Simulation summary

Task: estimate the HSE06 on r2SCAN geometries result for a Ga atom (neighbours O at 1.84, 1.86, 1.87 and 1.97 Å; nearest metal Zn at 2.90 Å; 1.86 Å from the defect) at an O vacancy (charge +1; the missing O was bonded to 2 In, 1 Ga and 1 Zn; nearest metals Ga at 1.9 Å, Zn at 2.0 Å, In at 2.2 Å, In at 2.3 Å and In at 3.7 Å) in melt-quenched amorphous InGaZnO4 (quench rate 270 K/ps) (remark: not checked against measurements; a learned potential made the glass; it may ionize in a larger cell; this method's Ga and In couplings were 30 to 70% too small in two measured radicals; the isotropic part lacks core polarization; this form is never the stable one in HSE06).
Answer: ⁶⁹Ga isotropic hyperfine coupling constant 227 MHz, ⁶⁹Ga principal HFCC (smallest in magnitude) 217 MHz, gallium-69 principal hyperfine parameter A of intermediate magnitude 218 MHz and largest-magnitude ⁶⁹Ga A-tensor principal component 245 MHz